First-principles data

FeNb2Se4 in C2/m / r2SCAN / electric field gradient V_zz at Fe: 13.7 ×10²¹ V/m² / EFG asymmetry (Fe): 0.25 / electric field gradient V_zz at Nb: -2.53 ×10²¹ V/m² / EFG asymmetry (Nb): 0.83 / Nb NQCC (absolute value): 19.6 MHz / position of the highest-frequency peak in the niobium NQR spectrum: 3.08 MHz
La2RuRhB2N2 in No. 115 / r2SCAN / electric field gradient V_zz at La: -6.91 ×10²¹ V/m² / EFG asymmetry (La): 0.04 / La NQCC (absolute value): 34.4 MHz / position of the highest-frequency peak in the lanthanum NQR spectrum: 7.37 MHz / electric field gradient V_zz at Ru: 12.6 ×10²¹ V/m² / EFG asymmetry (Ru): 0.00
MnPd7Ge2 in No. 139 / r2SCAN / electric field gradient V_zz at Mn: 0.00 ×10²¹ V/m²
AcAgS2 in No. 14 / r2SCAN / electric field gradient V_zz at Ag: -10.8 ×10²¹ V/m² / EFG asymmetry (Ag): 0.93 / electric field gradient V_zz at Ac: -10.0 ×10²¹ V/m² / EFG asymmetry (Ac): 0.90
Ca2GeO4 in P21/c / r2SCAN / electric field gradient V_zz at Ge: 4.37 ×10²¹ V/m² / EFG asymmetry (Ge): 0.61 / Ge NQCC (absolute value): 20.7 MHz / position of the highest-frequency peak in the germanium NQR spectrum: 3.34 MHz
Y6P2NS3 in No. 12 / r2SCAN / electric field gradient V_zz at P: -0.47 ×10²¹ V/m² / EFG asymmetry (P): 0.33 / electric field gradient V_zz at N: -1.24 ×10²¹ V/m² / EFG asymmetry (N): 0.22 / N NQCC (absolute value): 0.613 MHz / position of the highest-frequency peak in the nitrogen NQR spectrum: 0.493 MHz
HoRh2Ge2 in No. 139 / r2SCAN / electric field gradient V_zz at Rh: -1.71 ×10²¹ V/m² / EFG asymmetry (Rh): 0.00 / electric field gradient V_zz at Ge: 3.39 ×10²¹ V/m² / EFG asymmetry (Ge): 0.00 / Ge NQCC (absolute value): 16.1 MHz / position of the highest-frequency peak in the germanium NQR spectrum: 2.68 MHz
Cs2CeW3O12 in R-3m / r2SCAN / electric field gradient V_zz at W: -25.3 ×10²¹ V/m² / EFG asymmetry (W): 0.37
TaWC in P3m1 / r2SCAN / electric field gradient V_zz at C: -0.13 ×10²¹ V/m² / EFG asymmetry (C): 0.00
CuZn2AsO6 in No. 15 / r2SCAN / electric field gradient V_zz at Cu: -22.3 ×10²¹ V/m² / EFG asymmetry (Cu): 0.09 / Cu NQCC (absolute value): 119 MHz / position of the highest-frequency peak in the copper NQR spectrum: 59.5 MHz / electric field gradient V_zz at Zn: -3.32 ×10²¹ V/m² / EFG asymmetry (Zn): 0.45
TiCo4Si2 in No. 136 / r2SCAN / electric field gradient V_zz at Ti: 2.50 ×10²¹ V/m² / EFG asymmetry (Ti): 0.11 / Ti NQCC (absolute value): 14.9 MHz / position of the highest-frequency peak in the titanium NQR spectrum: 3.19 MHz / electric field gradient V_zz at Co: -1.30 ×10²¹ V/m² / EFG asymmetry (Co): 0.99
KPb2CeBr8 in No. 10 / r2SCAN+U / electric field gradient V_zz at K: 0.46 ×10²¹ V/m² / EFG asymmetry (K): 0.86 / K NQCC (absolute value): 0.671 MHz / position of the highest-frequency peak in the potassium NQR spectrum: 0.375 MHz / electric field gradient V_zz at Pb: -8.11 ×10²¹ V/m² / EFG asymmetry (Pb): 0.35